First-principles data

Formula; Symmetry; Functional; Calculated band-gap energy [eV]
RbGaO; I-4m2; HSE06 hybrid DFT; 0.87